bare MgO(100), ligand transfer O* + PF5 → O-PF4* + F*, which hands F to a top Mg atom (originally bonded to 5 O), 1.41 nm² cell by HSE06-D3(BJ)//r²SCAN+rVV10 (remark: not checked against measurements; a higher saddle may lie on the way; a lower path may exist; includes a rearrangement of the surface; the saddle covers only part of the step; the saddle may be that of another motion) => reverse activation energy 0.24 eV
beta-silicon nitride, technetium dopant on a silicon site (Tc_Si), net spin 2 μB at charge +1 and 1 μB at charge 0 by DD-r²SCAN + one-dimensional multiphonon theory with HSE06 coupling (remark: such values missed their lab check badly, and real capture can be far faster) => σp (direct multiphonon, 300 K, q = 0) 5.6e-22 cm²
zinc-blende gallium(III) phosphide, tin dopant on a phosphorus site (Sn_P), charge 0, spin 1/2, about C1 symmetry, nucleus: Ga with 3 P at 2.33 to 2.34 Å and 1 Sn at 2.66 Å, 2.66 Å from the atom with the most spin by r²SCAN on HSE06 geometries => spin-up minus spin-down electron count in the atom's Voronoi cell 0.176 electrons
H2O on θ-CuAl2(101), Al/Cu termination by detailed balance with unit sticking on optB88-vdW//rev-vdW-DF2 (remark: the same calculation in rev-vdW-DF2 missed its lab check on binding energies) => log10 k_des (s⁻¹) at 200 °C 10.3, log10 k_des (s⁻¹) at 300 °C 11.1, log10 k_des (s⁻¹) at 400 °C 11.7
bare monoclinic ZrO2(-111), Si atom (bonded to O and 3 C) of intact adsorbed SiMe3(OMe), coverage 0.75 per nm² by r²SCAN on r²SCAN+rVV10 geometries (remark: at best metastable, as a reacted form is lower) => ground-state partial charge on Si from Bader analysis 2.88 e, Bader charge of Si with the core hole (hole charge included) 2.17 e, gain in QTAIM electron population of the adsorbate due to the core hole (exaggerates the charge transfer) 0.10
Nb_Mo+O_Se complex, two substituents on neighbouring sites, in isolated free-standing monolayer 2H-MoSe2 by HSE (remark: a lower bound, as the guest's own compounds aren't counted; not checked against measurements) => formation energy in the neutral charge state (Mo-rich, bcc Nb and O2 gas as the Nb and O reservoirs) -3.16 eV, formation energy in the neutral charge state (Se-rich, bcc Nb and O2 gas as the Nb and O reservoirs) -4.31 eV
clean GaSb(110), reaction Be (adatom) + Ga (top layer) → Be (top layer) + Ga (adatom) (incorporation of an adatom), 1.58 nm² cell by RPBE//r²SCAN+rVV10 (remark: not checked against measurements; includes a rearrangement of the surface) => E_incorp (negative if energetically favourable) -0.95 eV
Ni_3/m-HfO2(-111) with 2.3 terminal OH/nm² and 2.3 bridging OH/nm², lowest form found, unreacted with the surface by rev-vdW-DF2 (remark: the same calculation in r2SCAN+rVV10 missed its lab check; rests on an intact structure that is metastable against reacting with the surface) => Eb/n relative to isolated adatoms (positive = attractive) 0.02 eV, energy required to detach a single atom from the cluster onto the bare surface as an isolated adatom 0.56 eV, E/atom above the bulk metal 1.87 eV
near-interface C_O after H addition in a stack of amorphous Al2O3 on (001)-oriented bixbyite In2O3, 6.2 Å into the bixbyite In2O3 from interface 1 by HSE (remark: one site in one model; the defect moves or rebonds away from this site; an unsure charge correction; the passivant doesn't stay bonded at the defect; includes a wider rearrangement of the stack; its depth differs with its charge; not checked against measurements) => energy required to remove the H atom to a free neutral atom at fixed defect charge +5 3.12 eV
wurtzite aluminum nitride, magnesium-scandium pair (Mg_Al–Sc_Al), charge 0, spin 1/2, about Cs symmetry, nucleus: Al with 4 N at 1.87 to 1.91 Å, 1.91 Å from the atom with the most spin, mean of 2 alike by HSE => ²⁷Al CQ 5.64 MHz, asymmetry parameter η 0.43, spin-up minus spin-down electron count in the atom's Voronoi cell -0.003 electrons, s contribution to the site's PAW-sphere spin magnetisation -0.003 electrons, spin-up minus spin-down p occupation in the atom's PAW sphere -0.004 electrons, d-orbital spin population in the atom's PAW sphere 0.004 electrons
4L InSe (AbbA/CaaC/AccA/CaaC), sites lettered from the bottom, anions in capitals by optB86b-vdW (remark: not checked against measurements; sensitive to the choice of valence shells) => binding energy per interface between layers 18.61 meV Å⁻²
bare Ru(0001), band of the skeletal bend at C bonded to Ni and O (mixed with the skeletal bend at Ni bonded to three C and three Ru; 2 modes per cell) at the reacting site after the step Ni(CO)4 → Ni(CO)3* + CO*, 1.0 nm² cell by r²SCAN+rVV10 (remark: the product may have lower forms) => contribution of the assigned motion to the band 53 %
N at the Σ9 (114)[1-10] symmetric tilt grain boundary in fcc Cu, 0.92 solute atoms per nm² by GGA-PBEsol (remark: the same calculation in r2SCAN missed its lab check; a lower structure may exist) => segregation energy at the most stable site, relative to the most stable site in bulk Cu (negative = bound) -0.54 eV
iridium (Ir) (Fm-3m), random distribution of Ru on the Ir sublattice, 5.8 per 100 lattice sites by GGA-PBEsol => root-mean-square displacement of atoms from their ideal lattice positions 0.01 angstrom, maximum principal strain relative to the perfect crystal at equal volume, in any cell, ±2 percentage points 0.1 %
low-density amorphous SiO2 with a single Ga interstitial, mean over cells' lowest sites by r²SCAN (remark: not checked against measurements; the glass is a bond-switching model) => (+/0) donor level above the valence band 4.65 eV
TiAlN2 (I41/amd), Br migration by the interstitial mechanism, at rest Br takes a site of N and pushes that atom out, at the highest saddle for diffusion in three dimensions, Br next to 4 N and 2 Al and 2 Ti, host Al displaced off the lattice sites by r²SCAN => closest Br-N contact 2.06 angstrom, closest Br-Al contact 2.12 angstrom, closest Br-Ti contact 2.24 angstrom, Br–vacancy distance (vacancy on the nearest ideal Al site) 1.29 angstrom, bromine hopping distance 1.39 angstrom
aqueous conversion of [TiCl(OH)3(H2O)2]⁻ (distorted octahedral, doublet) to [TiCl(OH)3]⁻ (tetrahedral, doublet), balanced by liquid water by PBE0-D3(BJ)/SMD//B3LYP-D4 with no outer waters (remark: not checked against measurements) => standard-state Gibbs free energy change (25 °C) -9.1 kJ/mol
HfO2 on Si(001) with an interfacial SiO2 layer, Si atom (bonded to 3 O at 1.66 to 1.67 Å and 1 Hf at 3.08 Å; 1.4 Å from the defect's centre; 2.6 Å into the amorphous SiO2 from the Si/SiO2 interface at the channel's lower face) at an O vacancy (charge 0; 2.6 Å into the amorphous SiO2 from the SiO2/HfO2 interface nearest the channel's lower face) in a stack by r²SCAN ΔSCF on HSE06 geometries (remark: atoms' shifts narrowly missed their lab check; one small model of the interface; the frozen core made Si's shifts 12% too large in test molecules) => Si 2p binding energy shift with respect to the same atom without the defect -1.44 eV
platinum dialuminide (PtAl2) (Fm-3m), copper diffusion by exchange with a vacancy, on Al's site, paired with a vacancy of Al by r²SCAN => QB(Cu, TS) from Bader charge analysis 0.11 e, local magnetic moment on Cu in the transition state 0 μB, V_rel (saddle point) -6.2 Å3, minimum Cu-Pt distance at the transition state 2.55 angstrom, minimum Cu-Al distance at the transition state 2.87 angstrom
alpha-Ga2O3 (R-3c), Fe on Ga's site, charge +2, 3 unpaired electrons, no free-carrier scattering, averaged over directions by PBEsol (partly with r²SCAN force constants) + T-matrix and Boltzmann transport (remark: the same calculation in r2SCAN missed its lab check on dopants that give free carriers; the defect's scattering is probably a little low; leaves out scattering by the defect's spin or reorientation) => lattice contribution to the thermal conductivity at 300 K with 1 × 10¹⁷ defects per cm³ 15.2 W/m-K, κL at 300 K with 1 × 10¹⁸ defects/cm³ 15.2 W/m-K, 300 K lattice thermal conductivity at a defect density of 1E19 cm-3 15.1 W/m-K, phonon thermal conductivity at 300 K and a defect density of 1 × 10²⁰ cm⁻³ 13.8 W/m-K, lattice part of the thermal conductivity at 300 K with 1 × 10²¹ defects per cm³ 9.16 W/m-K
reaction Ti(CH3CH(CH3)O)4* → Ti(CH3CH(CH3)O)3(CH3C(CH3)O)* + H* on Si-terminated C54-TiSi2(111) precovered with 7.7 Cl per nm², 1.82 nm² cell by harmonic transition-state theory on optB88-vdW//rev-vdW-DF2 (remark: the same calculation in rev-vdW-DF2 missed its lab check on clean surfaces' barriers; the surface itself rearranges; the layer rearranges into a higher form than its reference, and a lower one may exist; may include a further rebuilding of the surface; any barrier to entering the layer is left out; may be too fast, as any rise to the separated fragments isn't counted) => base-10 logarithm of the reaction probability per incident gas molecule at 300 °C, if not blocked by the layer -10.2
β-ZrF4(100) with one extra ZrF4 unit, ligand transfer F* + TiCl4 → Cl* + TiFCl3, which hands Cl to the added Zr atom (originally bonded to 6 F; already with 1 Cl in place of as many F), 1.54 nm² cell by HSE06-D3(BJ)//r²SCAN+rVV10 (remark: r2SCAN+rVV10 missed its lab check on barriers; a higher saddle may lie on the way; a lower path may exist; the saddle may be that of another motion) => activation energy from the adsorbed state 0.17 eV, energy of the transition state relative to the isolated reactants -0.83 eV, reverse activation barrier relative to the adsorbed products 0.11 eV, overall barrier including desorption (largest rise from any state to a later one) 1.06 eV
splitting of Si(OSiH3)2(CH3)–OSiH3 (a cluster mimicking low-k organosilica) at the Si–O bond by HF and H3O⁺ acting together in water, 3 further explicit waters, etchant at 1 mol/L, its parts already together, associative path by ωB97M-V/SMD//B3LYP-D4 (remark: this method missed its lab check) => gas-phase electronic energy term in the Gibbs free energy barrier ΔG‡ at 25 °C -9.3 kJ/mol, continuum solvation contribution to the Gibbs energy of activation at 25 °C 14.2 kJ/mol, zero-point energy contribution to the Gibbs free energy of activation at 25 °C 16.1 kJ/mol, thermal enthalpy contribution to the Gibbs free energy of activation at 25 °C -4.6 kJ/mol, -TΔS term in the Gibbs free energy barrier at 25 °C 68.9 kJ/mol
interstitial H near the interface of HfO2 on GaN(0001), 2.4 Å into the GaN from interface 2, the N face, (000-1), of GaN against HfO2, bonded to 1 N at charge +1, bonded to 3 Ga at charge -1 by HSE (remark: one site in one model; one charge is only metastable; its depth differs with its charge; this method missed its lab check) => thermodynamic charge-state transition energy (+1/-1) measured from the valence band top of amorphous HfO2 4.17 eV, thermodynamic transition level (+1/-1), energy below the conduction band minimum of amorphous HfO2 1.39 eV